| Formula | Symmetry | Functional | σ_abs/V for a small spherical nanoparticle in water at λ = 400–700 nm [μm²/μm³] | σ_abs/V for a small spherical nanoparticle in water at λ = 700–1350 nm [μm²/μm³] |
|---|---|---|---|---|
| Sr2LaMg9 | R-3m | DFT (r2SCAN) | 23 | 4.4 |